Calculated properties

W(110) (clean surface), full inhibitor layer of pinacolborane (bound by HBpin → BC6H12O2* + ½ H2), 1.48 nm² supercell, coverage of 2.7 molecules/nm² by RPBE//r2SCAN+rVV10 (remark: r2SCAN+rVV10 missed its lab check on layers' densities and losses) → mean reaction energy per molecule 0.49 eV
Ru(0001) (clean surface), full inhibitor layer of benzenethiol (bound by PhSH → C6H5S* + ½ H2), 1.57 nm² supercell, coverage of 1.9 molecules/nm² by r2SCAN+rVV10 (remark: this method missed its lab check on layers' densities and losses) → mean reaction energy per molecule -4.37 eV
amorphous HfO2 with 6.7 OH per nm², full inhibitor layer of CF3C2H4SH (bound by CF3C2H4SH + OH* → C3H4SF3* + H2O), 1.19 nm² cell, 3.3 molecules per nm² by optB88-vdW//r2SCAN+rVV10 (remark: r2SCAN+rVV10 missed its lab check on layers' densities and losses; one patch of a glass that a learned potential made) → mean reaction energy per molecule -0.23 eV
uncovered cubic TaN(100) in a distorted form, full inhibitor layer of acetic acid (bound by AcOH → C2H3O2* + ½ H2), 1.54 nm² supercell, coverage of 5.2 molecules/nm² by r2SCAN+rVV10 (remark: this method missed its lab check on layers' densities and losses; its electronic state is in doubt; r2SCAN+rVV10's magnetism here may be an artefact) → mean reaction energy per molecule -3.37 eV
Mo(110) (clean surface), full inhibitor layer of iodoethane (bound by EtI → C2H5* + I*), 1.54 nm² supercell, coverage of 2.6 molecules/nm² by optB88-vdW//r2SCAN+rVV10 (remark: r2SCAN+rVV10 missed its lab check on layers' densities and losses) → mean reaction energy per molecule -3.26 eV
bare TiN(100) slab, full inhibitor layer of phenylphosphonic acid (bound by PhPO3H2 → PC6H6O3* + ½ H2), 1.78 nm² supercell, coverage of 4.5 molecules/nm² by optB88-vdW//r2SCAN+rVV10 (remark: r2SCAN+rVV10 missed its lab check on layers' densities and losses; its electronic state is in doubt) → mean reaction energy per molecule -3.40 eV
GaN(0001) with 75% of the surface Ga atoms bearing OH and 25% bearing H2O, full inhibitor layer of aniline (bound by aniline + OH* → C6H6N* + H2O), 1.05 nm² supercell, coverage of 2.9 molecules/nm² by ωB97M-V//r2SCAN+rVV10 (remark: r2SCAN+rVV10 missed its lab check on layers' densities and losses; sensitive to the site; some protons have moved; the slab has a lower form; this layer may not form) → mean reaction energy per molecule -0.05 eV
disordered RuO2 layer on Ru(0001), with 3.8 OH per nm² (a model of ruthenium's native oxide), full inhibitor layer of pyridine (bound by pyridine → pyridine*), 1.57 nm² cell, 1.9 molecules per nm² by optB88-vdW//r2SCAN+rVV10 (remark: r2SCAN+rVV10 missed its lab check on layers' densities and losses; its electronic state is in doubt; one more molecule would fit; one patch of a glass that a learned potential made) → mean reaction energy per molecule -1.45 eV
Cu(111) (clean surface), full inhibitor layer of isopropanol (bound by iPrOH → C3H7O* + ½ H2), 1.48 nm² supercell, coverage of 3.4 molecules/nm² by rev-vdW-DF2//r2SCAN+rVV10 (remark: r2SCAN+rVV10 missed its lab check on layers' densities and losses) → mean reaction energy per molecule -0.36 eV
Ir(111) (clean surface), full inhibitor layer of butanethiol (bound by BuSH → C4H9S* + ½ H2), 1.59 nm² supercell, coverage of 5.7 molecules/nm² by rev-vdW-DF2//r2SCAN+rVV10 (remark: r2SCAN+rVV10 missed its lab check on layers' densities and losses) → mean reaction energy per molecule -1.61 eV